Task: estimate the r²SCAN result for Zr₃RhAu₂Al₃ in P6̄2m, #189.
Answer: real part of the relative permittivity at 633 nm 1.2 and imaginary part of the dielectric constant at a wavelength of 633 nm 20

Task: estimate the r²SCAN result for Ca₄Au₅Ge₂ in P2/m, #10.
Answer: real part of the relative permittivity at 633 nm -9.2 and imaginary part of the dielectric constant at a wavelength of 633 nm 13

Q: What does r²SCAN give for CaMg3Sn2 in C2/m?
A: The real part of the relative permittivity at 633 nm is 11 and the imaginary part of the dielectric constant at a wavelength of 633 nm is 28.

Task: estimate the r²SCAN result for C15b-type YbCu₄In.
Answer: real part of the relative permittivity at 633 nm 12 and imaginary part of the dielectric constant at a wavelength of 633 nm 36